DFT results

IrSiY₂ in #38 was studied in DFT-PBEsol, where its bulk modulus equals 102 GPa.
CdSe₃Te₂Zn₄ in #44 was studied in PET-OMat-S (machine-learned potential) (remark: without LO-TO splitting), where its top optical phonon equals 211 cm-1.
O₃PtSr in #63 was studied in DFT-PBEsol, where its shear modulus (Hill average) equals 73.06 GPa, its Young's modulus (Hill average) equals 190.3 GPa, its Poisson's ratio (Hill average) equals 0.302, its longitudinal speed of sound in a polycrystal equals 5.366 km/s and its transverse speed of sound in a polycrystal equals 2.857 km/s.
AgNO₄Zn in #82 was studied in DFT-PBEsol, where its energy of formation equals -0.4 eV/atom.
CaS₅Se₃Zn₇ in #156 was studied in DFT-PBEsol (remark: without LO-TO splitting), where its top optical phonon equals 337 cm-1.
Au2CdSiTe4 in I-42m was studied in DFT-HSE06, where its calculated band gap equals 0.4 eV.
Within HSE06+D3(BJ), MgO₆S₂ in #146 is found to have a mean electron mass of 0.75 m_e.
AlGa₃N₃P in #160 ((0001)-plane biaxial strain: -1%) was studied in MACE-MPA-0 (machine-learned potential), where its energy relative to the unstrained cell equals 2.038 meV/atom and its mean in-plane stress, positive in tension equals -2.442 GPa.